Simulation summary

surface reaction *HF → *F + *H on the Ir(211) surface already carrying 14.6 fluorine atoms per nm², surface cell area 1.09 nm² / harmonic transition-state theory on optB88-vdW//rev-vdW-DF2 (remark: the same calculation in rev-vdW-DF2 missed its lab check on clean surfaces' barriers; an adsorbed state may be short-lived; the layer has a lower arrangement that the search missed; the layer rearranges into a higher form than its reference, and a lower one may exist; only an estimate, as no saddle converged) / log10 of the forward rate constant in s⁻¹ (200 °C) -4.9 / log10 of the forward rate constant in s⁻¹ (300 °C) -2.1 / log10 of the forward rate constant in s⁻¹ (400 °C) -0.2